Crystal; Space group; System; Functional; Remark; Result
AuH; P6_3mc, #186; -; GGA-PBE; -; N(E) within ~0.2 eV of EF 0.098 states/eV per atom
ordered Ta0.25Nb0.75Se2; P3m1, #156; -; PBE+rVV10L; doubtful; N(E) within ~0.4 eV of EF 0.689 states/eV per atom
Sn2GeSe6; -; freestanding sheet, +1.5% biaxial strain in its plane; GGA-PBE; -; lowest optical-branch frequency at the BZ center (negative for an imaginary mode) 56.99 cm⁻¹
InGaPAs; P3m1; -0.8% biaxial strain in the (0001) plane; GFN1-xTB (tight binding); -; mean atomic volume 24.1 Å^3/atom
VMgPBr; P4/mmm, #123; -; r2SCAN meta-GGA; -; total magnetic moment per atom 0.00 Bohr magnetons per atom
CdGe2Cl6; P-3m1; -; optB88-vdW; -; electron effective mass m* 0.48 m0
scandia (Sc2O3); R-3, #148; at 4 GPa; PET-MAD-S 1.6 (machine-learned potential); -; enthalpy relative to the R-3c phase 83.57 meV per atom
NiCo3Sb3As5; Pm, #6; -; GGA-PBEsol; -; N(E) within ~0.4 eV of EF 0.404 states/eV per atom